TlGaSSe in P6₃mc, No. 186, (0001) biaxial strain, ε_∥ = +3.6%, ε_⊥ = 0 by HSE06+D3(BJ) -> computed smallest direct gap 0.510 eV, energy relative to the unstrained cell 22.71 meV/atom, mean in-plane stress, positive in tension 3.478 GPa
TiSi2C3 in P3m1, -3% uniaxial strain along [0001] by DFT (LDA) -> computed smallest direct gap 1.318 eV
SnPb₃O₄ in I4mm, No. 107 by hybrid DFT (HSE06) -> computed smallest direct gap 2.629 eV
Ag₂PbSiTe₄ in I4̄2m, No. 121 by TM -> computed smallest direct gap 0.892 eV
CsNaSeF₆ in P312, No. 149, +2% (0001) biaxial strain by hybrid DFT (HSE06) -> computed smallest direct gap 5.808 eV
ordered Cd₀.₇₅Zn₀.₂₅S in P3m1, No. 156 by evGW0@r2SCAN -> computed smallest direct gap 2.436 eV
CdHfN₂ in R3̄m, No. 166, (0001) biaxial strain, ε_∥ = +1.6%, ε_⊥ = 0 by HSE12 -> computed smallest direct gap 3.555 eV, energy relative to the unstrained cell 10.41 meV/atom, mean in-plane stress, positive in tension 8.297 GPa
BrCl (bromine(I) chloride) in Cmcm, No. 63, +0.5% (100) biaxial strain by HSE06+D3 -> computed smallest direct gap 3.298 eV